Calculated properties

NbCo4Ni (F-43m), neutral Nb-on-Ni antisite, 24-atom cell, from the pure elements by DFT-HSE06 (remark: doubtful: it includes the strain energy of another functional's geometry) -> formation enthalpy -1.2 eV